Computed values

At the DD-PBE0 on r2SCAN geometries level, an extra Ga atom in amorphous ZrO2 (charge +1, Fermi level at mid-gap, mean over cells' lowest sites) (remark: not checked against measurements; a learned potential made the glass) shows a solution energy relative to a free gallium atom of -2.45 eV.
According to GGA-PBEsol, the band of the O-H stretch of weakly hydrogen-bonded OH bonded to Si (one mode per cell) at the reacting site after the step O-H* + Hf(MeCp)2Me(OMe) → O-Hf(MeCp)Me(OMe)* + MeCpH on hydroxylated α-cristobalite SiO2(101) (single silanols, 4.9 OH/nm²) (1.6 nm² cell) (remark: not checked against measurements; the product may have lower forms) has an integrated IR absorption intensity per cell, polarised along the surface normal of 0.1 km/mol.
At the ωB97X-D3(BJ) level, the association complex formed by GaH(CH3)2 and AlH3 in the gas phase before they exchange ligands to yield GaH2(CH3) and AlH2(CH3) (singlet) shows an Al–C distance (bond formed in the reaction) of 3.83 Å and a Mayer bond order (MBO) of the Al–C bond created during the reaction of 0.00.
At the rev-vdW-DF2//r2SCAN+rVV10 level, the reaction WCl5 → WCl4* + Cl* (dissociative adsorption) on bare monoclinic HfO2(-111) (1.31 nm² cell) (remark: not checked against measurements) shows an adsorption energy of the reactant before it reacts (negative values mean binding) of -3.16 eV, an energy of the product relative to the separated reactants of -3.27 eV and a best-site reaction energy, separated reactants to product (best of the sites found) of -3.41 eV.
At the r²SCAN level, a regular Ge-Ge bond with added F near the interface of nitrided GeO2 on Ge(001) (1.1 Å into the Ge from interface 2) (remark: one site in one model; its rebonding leaves an atom further out short of a bond; not checked against measurements) shows a dissociation energy for release of a free F atom, defect charge q = +1 in both initial and final states of 4.88 eV.
At the RPBE on PBEsol geometries level, Ir_Mo at the 71° mixed 1/2⟨111⟩ dislocation in Mo [Im-3m, #229] (Burgers vector 1/2⟨111⟩, line along ⟨111⟩, glide plane (110), one defect per 8.1 Å of line) (remark: the same calculation in r2SCAN missed its lab check in other metals) shows a defect–dislocation interaction energy, with attraction counted as positive of 0.83 eV.
At the r²SCAN level, Ni_Ga at the Ga core of the 30° Shockley partial dislocation in GaP [F-43m, #216] (Burgers vector 1/6⟨112⟩, line along ⟨110⟩, glide plane (111), core structure: glide set, with its core atoms paired along the line, one defect per 15.4 Å of line) (remark: this method missed its lab check in Si) shows a dislocation binding energy for a Fermi level 0.42 eV above the valence band maximum, positive if attractive of 0.92 eV and a dislocation binding energy for a Fermi level 1.47 eV above the valence band maximum, positive if attractive of -0.16 eV.
According to r²SCAN, amorphous SnO2 containing an H_i defect (charge -1, with H bonded to Sn at 1.70 Å, and 2.11 Å from the nearest O) (remark: a learned potential made the glass; this method's wavenumbers just missed their lab check) has a highest-frequency H vibrational mode (harmonic) of 1924 cm-1 and a QB(H) of -0.30 e.
According to rev-vdW-DF2, Sn_4/H:Si(100)-(2×1), each dimer atom singly H-capped (unreacted with the surface) (remark: the same calculation in r2SCAN+rVV10 missed its lab check; rests on an intact structure that is metastable against reacting with the surface) has an E_upright/heaped − E_flat of -0.03 eV.
According to LAK on r2SCAN geometries, an O atom (bonded to 1 In, 2 Ga and 1 Zn at 1.88 to 2.29 Å) in amorphous 2:1:2 indium-gallium-zinc oxide (defect-free, quenched sample 5) (remark: such values missed their lab check; a learned potential made the glass) has an electric quadrupole coupling constant C_Q of the O-17 nucleus of 1.11 MHz.
At the HSE level, the (O_i + Ga_Al) complex in alpha-Al2O3 (charge +1, spin 1/2, about C1 symmetry, nucleus: O with 1 O at 1.32 Å and 1 Al at 1.77 Å, part of the defect and with the most spin) shows a ¹⁷O isotropic hyperfine coupling constant of -40.9 MHz, an A_dip(¹⁷O) (A∥ = A_iso + 2A_dip) of -98.6 MHz, a CQ(¹⁷O) of 15.8 MHz, a quadrupolar asymmetry parameter ηQ of 0.78, a site spin magnetisation (Voronoi-cell integration) of 0.530 electrons and a site-projected net spin of s character (PAW sphere) of 0.008 electrons.
At the DD-PBE0 on HSE06 geometries level, Ti on Si's site next to interstitial O in 4H-SiC [P63mc] (4H polytype, charge +1, spin 1/2, on the quasi-cubic site of Si, about Cs symmetry, nucleus: Si with 4 C at 1.87 to 1.91 Å, 4.75 Å from the atom with the most spin) shows a site spin magnetisation (Voronoi-cell integration) of 0.015 electrons.
At the r2SCAN+rVV10 level, the etch step *Ti + *OH + HF(g) + NH3(g) → *Ti-F + H2O(g) + NH3(g) (HF turning OH into H2O, with NH3 as the proton's relay, with its F going to Ti) on hydroxylated tetragonal SrTiO3(001), SrO-ended, with 3.3 OH that bridge two Sr and 3.3 lattice OH per nm² (1.21 nm² cell) (remark: not checked against measurements; a better way to the gas may need less; the surface is metastable, as it has a lower form) shows a combined desorption energy of the two gas-phase products of 1.46 eV.
At the GGA-PBEsol level, Si on the Ta site at the (10-12) twin boundary in WC-type TaN (one solute atom per 0.69 nm²) (remark: not checked against measurements) shows a ΔW_sep per solute atom (Rice-Wang), as-cleaved solute site, negative for embrittlement of -0.70 eV.
According to rev-vdW-DF2, SiHI2(ads) on Mo3Si(110) (Si-term., 3.0 CO/nm² preadsorbed) (1.35 nm² cell) has a Bader net charge Q_ads of -0.22 e, a ΔWF on adsorption of -0.21 eV and an ω_max of the adsorbate (harmonic) of 2068 cm-1.
At the PBEsol on HSE06 geometries level, the (Y_Zr + La_Zr) complex in HfZrO4 [Pc, #7] (polar orthorhombic phase, Hf and Zr in alternate (001) planes, charge -1, spin 1/2, about C1 symmetry, nucleus: Zr with 7 O at 2.05 to 2.21 Å, 3.11 Å from the atom with the most spin) (remark: this charge is never the stable one) shows a quadrupolar coupling constant of ⁹¹Zr of 12.0 MHz and a site spin magnetisation (Voronoi-cell integration) of -0.006 electrons.
At the r2SCAN+rVV10 level, a single Cr adatom on Ru(0001) (remark: functionals disagree on its spin) shows an adatom–Ru bond length (shortest) at the lowest-barrier diffusion transition state of 2.51 Å, a vertical distance above the clean surface's outermost atom at the saddle of the minimum-barrier hop of 2.08 Å, a q_Bader at the saddle point of the easiest hop of 0.60 e and an absolute Hirshfeld spin moment of the adatom at the saddle point of the easiest hop of 4.20 Bohr magnetons.
According to r2SCAN+rVV10, a parallel bilayer of GaS with its upper layer shifted 5/12 of the cell's long diagonal from AbbA AbbA stacking (under a vertical pressure of 8 GPa, sites lettered from the bottom, anions in capitals, AbbA BccB is at 1/3) (remark: not checked against measurements) has a ΔH vs. AbbA BccB stacking (energy at zero pressure) of 37.13 meV per unit cell, a distance from the top atomic plane of the lower layer to the bottom atomic plane of the upper layer of 2.621 Å and a potential step (top vacuum minus bottom vacuum) of -26.8 mV.
According to GGA-PBEsol, an isolated Mn adatom on Au(111) under 1.5% biaxial tensile strain (remark: the same calculation in r2SCAN+rVV10 missed its lab check on metal adatoms) has an adsorption energy relative to the free atom (negative = bound) of -3.133 eV.
At the LAK on r2SCAN geometries level, an In atom (bonded to 6 O at 2.07 to 2.42 Å) in amorphous 2:1:3 indium-gallium-zinc oxide (defect-free, quenched sample 7) (remark: such values missed their lab check, which had only other elements; a learned potential made the glass; the sign means little, as η is near 1) shows a quadrupole coupling constant C_Q of ¹¹⁵In of 210 MHz.
At the r2SCAN+rVV10 level, a surface Ti atom (bonded to H and 5 N; 0.1 Å above the adsorbate-free surface's top heavy atom) beside the adsorbed product of the step SiH4 → SiH3* + H* on bare TiN(100) (coverage 0.86 per nm²) (remark: the program warned about the relaxation's electronic state; the product may have lower forms) shows a length of the Ti–H bond of 1.75 Å, a min. Ti-N bond distance of 2.12 Å and a distance from Ti to its farthest bonded N neighbor of 2.24 Å.
At the HISS level, a Si dangling bond (backed by three Si) near the interface of HfO2 on Si(001) (0.7 Å into the Si from interface 2, the lower (001) face of Si against HfO2, total charge 0, reaction: Si• + H2S → Si-SH + H) (remark: one path at one site in one model; a route with other bond changes is lower; the released atom ends up bonded, not free; not checked against measurements) shows an apparent reaction barrier measured from the isolated neutral dangling bond and gaseous H2S of 0.63 eV.
According to r2SCAN molecular dynamics, the recoil ejection of Cl from the surface of Si0.5Ge0.5(100)-(2×1) with one H per dimer atom and 1.6 Cl per nm² substituted for H (kick along the outward normal to the Cl atom, which has 1 Cl-Si bond to the surface and is outermost, 1.22 nm² cell at 0 K, one trajectory after a recoil of 4.993 eV) has a pull-back force on Cl at 10.19 fs of 2.50 eV/Å, a pull-back force on Cl at 22.5 fs of 2.24 eV/Å, a pull-back force on Cl at 35.7 fs of 1.80 eV/Å, a pull-back force on Cl at 53.3 fs of 1.12 eV/Å and a pull-back force on Cl at 77.5 fs of 0.42 eV/Å.
According to r2SCAN+rVV10, OH adsorbed on fluorinated rutile GeO2(110) with 5.6 terminal and 5.6 bridging F per nm² (coverage 0.93 per nm², intact) (remark: not checked against measurements; depends on the slab's thickness) has an Ead (negative values indicate attraction to the surface) of -0.32 eV.